First-principles data

r2SCAN+rVV10 predicts that Sn₃BiAs₄ (Cmmm) has a lightness in the CIE L*a*b* color space of 91, an a* (CIELAB colour) of 0.00, a b* of -2 and a chroma in the CIE L*a*b* colour space of 2.
HSE06 hybrid DFT gives Ag3BiTe4 (C2/m) a calculated band gap with SOC of 0.00 eV.
r2SCAN meta-GGA predicts that LaMg3In2 (Immm) has an In 5p electron count per atom (filled states) of 3.2 and an indium 5p band centre (filled states only, Fermi level at zero) of -2.08 eV.
r2SCAN meta-GGA predicts that Sc₃FeC₄ (Immm) has a volume-normalised absorption cross-section of a small spherical particle in water over 400–700 nm of 15 μm²/μm³ and a volume-normalised absorption cross-section of a small spherical particle in water over 700–1350 nm of 5.6 μm²/μm³.